Pb1 Se3 (space group Pnma, #62), Sb_Se defect (2-fold site), 1 out of 24 by r²SCAN => total spin magnetic moment of the cell 0.926 μB, maximum local spin moment 0.240 μB
Mg2CdZn2Se5 (space group P1), neutral Mg vacancy (site 2 of 2), 30-atom cell by r²SCAN => total spin magnetic moment of the cell 1.966 μB, maximum local spin moment 0.341 μB
Cd7 Hg1 S7 Se1 (space group R3m, #160), neutral V_Cd defect (site 7 of 7), 48-atom simulation cell by r²SCAN (remark: doubtful) => total spin magnetic moment of the cell 0.220 μB, maximum local spin moment 0.207 μB
Mo3 S9 Se1 W2, N_S defect (site 8 of 9) in a sheet, 5.56% N doping by PBEsol (remark: doubtful) => total spin magnetic moment of the cell 0.333 μB, maximum local spin moment 0.073 μB
Ba4 Br1 F1 N2 (space group R-3m, #166), O_N defect, 1 out of 8 by r2SCAN+rVV10 (remark: doubtful) => total spin magnetic moment of the cell 0.332 μB, maximum local spin moment 0.010 μB
Ag2HgSiSe2Te2 (space group C2), Al substituting for Hg, 1 in 4 by r2SCAN+D3(BJ) (remark: doubtful) => total spin magnetic moment of the cell 0.462 μB, maximum local spin moment 0.073 μB
I2 O2 Sr2 Zn1 (space group C2/m, #12), Sb_Zn defect, 1 out of 6 by PBEsol => total spin magnetic moment of the cell 1 μB, maximum local spin moment 0.154 μB
tavorite FeSO4F (space group C2/c, #15), Mn_Fe defect, 1 out of 4 by PBEsol (remark: not the ground state) => total spin magnetic moment of the cell 19 μB, maximum local spin moment 3.985 μB
CsCl-type CoSi (space group Pm-3m, #221), In_Co defect, 12.5% In doping by PBEsol (remark: doubtful) => total spin magnetic moment of the cell 0.473 μB
stannite-type Cu2HgSnSe4, Ru_Sn defect, 1 out of 5 by r2SCAN+rVV10 => total spin magnetic moment of the cell 0.000 μB, maximum local spin moment 0.000 μB
MgO (space group Fm-3m), Nb substituting for Mg, 12.5% Nb by r²SCAN => total spin magnetic moment of the cell 3 μB, maximum local spin moment 1.690 μB
Al2 Ga2 P3 Sb1 (space group P3m1, #156), Ge_Al defect (next to 3 P and 1 Sb), 25% Ge doping by PBEsol (remark: doubtful) => total spin magnetic moment of the cell 0.257 μB, maximum local spin moment 0.079 μB